DD-PBE0 on HSE06 geometries run on GaN, B(Ga)–B(Ga) complex, charge +1, spin 1/2, about C1 symmetry, nucleus: Ga with 4 N at 1.93 to 2.00 Å, 2.0 Å from the atom with the most spin finished: ⁶⁹Ga quadrupole coupling constant = 18.7 MHz, ∫(ρ↑ − ρ↓) dV over the atom's Voronoi cell = -0.005 electrons
DD-PBE0 on HSE06 geometries run on beta-Ga2O3, V(Ga) center, charge -1, spin 1, on the Ga site with 4 O at a mean 1.84 Å, about C2h symmetry, nucleus: Ga with 6 O at 1.97 to 2.03 Å, part of the defect, 3.72 Å from the atom with the most spin finished: ⁶⁹Ga quadrupole coupling constant = 20.1 MHz, ∫(ρ↑ − ρ↓) dV over the atom's Voronoi cell = -0.001 electrons
PBEsol on HSE06 geometries run on InGaZnO4 (P2/m, monoclinic), V(Zn)–H(i) complex, Ga and Zn ordered in rows, charge 0, spin 1/2, about C1 symmetry, nucleus: Ga with 4 O at 1.82 to 1.88 Å, 2.69 Å from the atom with the most spin (remark: this charge is never the stable one; the sign means little, as η is near 1) finished: ⁶⁹Ga quadrupole coupling constant = -11.4 MHz